DFT results

- Y2Ag2Cd3 (space group C2/m): DFT-HSE06 ΔHf -0.3 eV atom⁻¹
- Y4Hf3Zr3O18 (space group Cm): DFT-HSE06 calculated band gap 4.5 eV
- triclinic C₁₃H₁₆Ru (space group #2), 4 GPa: r2SCAN+D3(BJ) frequency of the lowest Γ-point optical mode (negative values denote imaginary frequencies) 61.46 cm-1
- monoclinic ZnAuAg₃ (space group #15): PET-OMat-S (machine-learned potential) frequency of the lowest Γ-point optical mode (negative values denote imaginary frequencies) 29.91 cm-1
- cubic GaCo₆MgC₂ (space group #225), NSP calculation: DFT-PBEsol mean atomic volume 10 Å³ per atom
- monoclinic Ga₅InTe₃Se₃ (space group #8), (001) in-plane biaxial strain of +0.5%: r2SCAN+D3(BJ) longest Te bond length in the first coordination shell 2.820 Å, εzz (z normal to the (001) plane) -0.114 %
- tetragonal Be₃Cd₂O₅ (space group #119): MACE-MPA-0 (machine-learned potential) (remark: without LO-TO splitting) highest phonon wavenumber at q = 0 (without LO–TO splitting) 764 cm-1
- Cd4SeTe3 (space group P3m1), on the lattice of Cd4STe3: SevenNet-0 (machine-learned potential) G_VRH 8.56 GPa, Young's modulus E in the Hill approximation 23.96 GPa, single-crystal elastic constant C11 50.12 GPa, single-crystal elastic constant C12 35.76 GPa, single-crystal elastic constant C13 32.12 GPa, single-crystal elastic constant C33 60.06 GPa